First-principles data

rock-salt BaS; r²SCAN; density: 4.24 g/cm^3; energy of cohesion: 4.92 eV per atom; vs expt.: density = 4.25 g/cm³, cohesive energy = 226 kcal/mol (298 K)